C-type yttrium sesquioxide, Ni substitutional on Y, charge -2, spin 1/2, on the Y site with 6 O at a mean 2.28 Å, about C1 symmetry, nucleus: O with 3 Y at 2.16 to 2.22 Å, 2.95 Å from the atom with the most spin
functional: PBEsol on HSE06 geometries
¹⁷O isotropic hyperfine coupling constant: -5.90 MHz
A_dip(¹⁷O) (A∥ = A_iso + 2A_dip): -3.12 MHz
¹⁷O quadrupole coupling constant: -0.78 MHz
Voronoi spin population of the atom: 0.019 electrons

alpha-quartz silicon(IV) oxide, K interstitial complexed with an Al substitutional on Si, charge +1, spin 1/2, about C1 symmetry, nucleus: O with 1 Si at 1.63 Å, 1 Al at 1.75 Å and 1 K at 2.87 Å, 2.37 Å from the atom with the most spin
functional: PBEsol on HSE06 geometries
remark: HSE06, which gave the structure, may spread the hole too far
¹⁷O isotropic hyperfine coupling constant: -17.2 MHz
A_dip(¹⁷O) (A∥ = A_iso + 2A_dip): -49.5 MHz
¹⁷O quadrupole coupling constant: 4.97 MHz
Voronoi spin population of the atom: 0.316 electrons

α-aluminum(III) oxide, Rh interstitial, charge +2, spin 1/2, about Ci symmetry, nucleus: O with 4 Al at 1.85 to 1.98 Å, 4.67 Å from the atom with the most spin, mean of 2 alike
functional: DD-PBE0 on HSE06 geometries
¹⁷O isotropic hyperfine coupling constant: -3.33 MHz
A_dip(¹⁷O) (A∥ = A_iso + 2A_dip): -0.69 MHz
¹⁷O quadrupole coupling constant: 2.29 MHz
Voronoi spin population of the atom: 0.004 electrons

ferroelectric orthorhombic hafnium(IV) oxide, O vacancy complexed with a F substitutional on O, charge 0, spin 1/2, on the O site with 3 Hf at a mean 2.10 Å and the O site with 4 Hf at a mean 2.18 Å, about C1 symmetry, nucleus: O with 3 Hf at 2.03 to 2.12 Å, 4.37 Å from the atom with the most spin
functional: r²SCAN on HSE06 geometries
remark: the electron may be partly the host's own; in a test radical the isotropic part was over 25% off the all-electron value
¹⁷O isotropic hyperfine coupling constant: -7.49 MHz
A_dip(¹⁷O) (A∥ = A_iso + 2A_dip): -2.03 MHz

ordered Hf0.5Zr0.5O2 (Pc), O vacancy complexed with a La substitutional on Hf, polar orthorhombic phase, Hf and Zr in alternate (001) planes, charge +2, spin 1/2, on the O site with 2 Hf and 1 Zr at a mean 2.11 Å, about C1 symmetry, nucleus: O with 1 Hf at 2.01 Å, 1 Zr at 2.15 Å and 1 La at 2.46 Å, 2.33 Å from the atom with the most spin
functional: r²SCAN on HSE06 geometries
remark: the defect's images may have set the spin's place; in a test radical the isotropic part was over 25% off the all-electron value
¹⁷O isotropic hyperfine coupling constant: -52.6 MHz
A_dip(¹⁷O) (A∥ = A_iso + 2A_dip): -50.5 MHz

monoclinic zirconium(IV) oxide, Ta substitutional on Zr complexed with a Ge substitutional on Zr, charge 0, spin 1/2, about C1 symmetry, nucleus: O with 1 Ta at 2.07 Å and 2 Zr at 2.12 to 2.20 Å, 2.61 Å from the atom with the most spin
functional: hybrid DFT (HSE06)
remark: this charge is never the stable one
¹⁷O isotropic hyperfine coupling constant: -49.7 MHz
A_dip(¹⁷O) (A∥ = A_iso + 2A_dip): -7.35 MHz
¹⁷O quadrupole coupling constant: -1.40 MHz
quadrupole asymmetry parameter: 0.20
Voronoi spin population of the atom: 0.061 electrons
s-orbital spin population in the atom's PAW sphere: 0.006 electrons

MgO (magnesium monoxide) (Fm-3m), O vacancy complexed with a B substitutional on Mg, charge +2, spin 1/2, about Cs symmetry, nucleus: O with 6 Mg at 2.08 to 2.13 Å, 2.08 Å from the atom with the most spin, mean of 2 alike
functional: hybrid DFT (HSE06)
¹⁷O isotropic hyperfine coupling constant: -19.3 MHz
A_dip(¹⁷O) (A∥ = A_iso + 2A_dip): -3.36 MHz
¹⁷O quadrupole coupling constant: -0.46 MHz
quadrupole asymmetry parameter: 0.85
Voronoi spin population of the atom: 0.023 electrons
s-orbital spin population in the atom's PAW sphere: 0.002 electrons

α-quartz germanium(IV) oxide, O vacancy complexed with a F substitutional on O, charge 0, spin 1/2, about C1 symmetry, nucleus: O with 2 Ge at 1.73 to 1.78 Å, 1.78 Å from the atom with the most spin, the lower in isotropic coupling's size of 2 such
functional: hybrid DFT (HSE06)
remark: this charge is never the stable one
¹⁷O isotropic hyperfine coupling constant: -28.2 MHz
A_dip(¹⁷O) (A∥ = A_iso + 2A_dip): -8.15 MHz
¹⁷O quadrupole coupling constant: -7.40 MHz
quadrupole asymmetry parameter: 0.59
Voronoi spin population of the atom: 0.045 electrons
s-orbital spin population in the atom's PAW sphere: 0.003 electrons

zircon-type ZrSiO4, H interstitial complexed with an Y substitutional on Zr, charge -1, spin 1/2, about C1 symmetry, nucleus: O with 1 Si at 1.61 Å and 2 Zr at 2.20 to 2.22 Å, 2.22 Å from the atom with the most spin
functional: DD-PBE0 on HSE06 geometries
remark: this charge is never the stable one
¹⁷O isotropic hyperfine coupling constant: 5.80 MHz
A_dip(¹⁷O) (A∥ = A_iso + 2A_dip): -1.75 MHz
¹⁷O quadrupole coupling constant: -2.71 MHz
Voronoi spin population of the atom: 0.036 electrons

rutile titanium(IV) oxide (P42/mnm), F substitutional on O complexed with a F substitutional on O, charge +1, spin 1/2, about C1 symmetry, nucleus: O with 3 Ti at 1.88 to 2.03 Å, 2.03 Å from the atom with the most spin
functional: hybrid DFT (HSE06)
remark: this charge is never the stable one
¹⁷O isotropic hyperfine coupling constant: 6.07 MHz
A_dip(¹⁷O) (A∥ = A_iso + 2A_dip): -2.64 MHz
Voronoi spin population of the atom: 0.014 electrons
s-orbital spin population in the atom's PAW sphere: -0.001 electrons
p-projected spin magnetization within the atom's PAW sphere: -0.009 electrons

hafnon (hafnium(IV) silicate), H interstitial complexed with antisite Si on the Hf sublattice, charge 0, spin 1/2, about C1 symmetry, nucleus: O with 2 Si at 1.66 to 1.70 Å and 1 Hf at 2.35 Å, 1.7 Å from the atom with the most spin
functional: r²SCAN on HSE06 geometries
remark: this charge is never the stable one; in a test radical the isotropic part was over 25% off the all-electron value
¹⁷O isotropic hyperfine coupling constant: -66.5 MHz
A_dip(¹⁷O) (A∥ = A_iso + 2A_dip): -7.71 MHz

B4 zinc monoxide, Os substitutional on Zn, charge +3, spin 1/2, about Cs symmetry, nucleus: O with 1 Os at 1.79 Å and 2 Zn at 2.16 Å, 1.79 Å from the atom with the most spin
functional: r²SCAN on HSE06 geometries
remark: in a test radical the isotropic part was over 25% off the all-electron value
¹⁷O isotropic hyperfine coupling constant: -19.2 MHz
A_dip(¹⁷O) (A∥ = A_iso + 2A_dip): -23.1 MHz

InGaZnO4 (indium gallium zinc oxide) (P2/m), Li substitutional on Zn complexed with a Li substitutional on Zn, Ga and Zn ordered in rows, charge -1, spin 1/2, about Cs symmetry, nucleus: O with 2 Ga at 1.86 to 2.12 Å and 2 Zn at 2.03 Å, 2.67 Å from the atom with the most spin
functional: PBEsol on HSE06 geometries
¹⁷O isotropic hyperfine coupling constant: -0.01 MHz
A_dip(¹⁷O) (A∥ = A_iso + 2A_dip): -9.78 MHz
¹⁷O quadrupole coupling constant: -2.57 MHz
Voronoi spin population of the atom: 0.056 electrons

A-lanthanum sesquioxide, N substitutional on O complexed with a N substitutional on O, charge +1, spin 1/2, on the O site with 6 La at a mean 2.73 Å and the O site with 4 La at a mean 2.39 Å, about Cs symmetry, nucleus: O with 4 La at 2.36 to 2.46 Å, 4.8 Å from the atom with the most spin
functional: r²SCAN on HSE06 geometries
remark: this charge is never the stable one; in a test radical the isotropic part was over 25% off the all-electron value
¹⁷O isotropic hyperfine coupling constant: -3.39 MHz
A_dip(¹⁷O) (A∥ = A_iso + 2A_dip): -0.89 MHz

antiferrodistortive strontium titanium trioxide, Mo substitutional on Ti, charge -1, spin 3/2, about C4h symmetry, nucleus: O with 1 Ti at 1.88 Å, 1 Mo at 2.02 Å and 4 Sr at 2.78 to 2.80 Å, 2.02 Å from the atom with the most spin, mean of 6 alike
functional: PBEsol on HSE06 geometries
remark: some of the distortion may be the host's own
¹⁷O isotropic hyperfine coupling constant: 2.35 MHz
A_dip(¹⁷O) (A∥ = A_iso + 2A_dip): 0.63 MHz
¹⁷O quadrupole coupling constant: -0.90 MHz
Voronoi spin population of the atom: 0.057 electrons

rutile tin(IV) oxide, Sb substitutional on Sn complexed with a N substitutional on O, charge +1, spin 1/2, about Cs symmetry, nucleus: O with 3 Sn at 2.06 to 2.08 Å, 2.94 Å from the atom with the most spin, mean of 2 alike
functional: hybrid DFT (HSE06)
¹⁷O isotropic hyperfine coupling constant: -1.78 MHz
A_dip(¹⁷O) (A∥ = A_iso + 2A_dip): -2.42 MHz
¹⁷O quadrupole coupling constant: 6.58 MHz
quadrupole asymmetry parameter: 0.14
Voronoi spin population of the atom: 0.012 electrons
p-projected spin magnetization within the atom's PAW sphere: 0.009 electrons